crystal & symmetry & system & experiment & functional & remark & result \\
\hline
ordered Bi₂Zn₀.₅Cd₀.₅S₄ & I4̄ & - & - & PBE0@PBE & doubtful: the step to a band edge, which was taken from another method's bands, may not hold here & computed band-gap energy 2.42 eV \\
(101̄0) wurtzite magnesium oxide surface & - & 8.6 Å film & MgO (phase not stated): surface energy 1.2 J/m² (single crystal, effective cleavage initiation energy, approximate mean, precracked and tested at 77 K, double-cantilever beam cleavage) & SevenNet-l3i5 (machine-learned potential) & - & surface formation energy 1.23 J/m² \\
Li₆SbBi & R3̄m & Mg_Li (next to 1 Bi, 10 Li and 3 Sb), under -0.5% of biaxial strain in the (0001) plane ({111} on the underlying cubic axes), 1 in 24 & - & SCAN & doubtful: it includes the strain energy of another functional's geometry & substitutional energy 1.25 eV \\
CaF2-type nickel disilicide & - & In_Si, 1 in 16 & - & PBEsol & doubtful: it includes the strain energy of another functional's geometry & substitutional energy 1.10 eV \\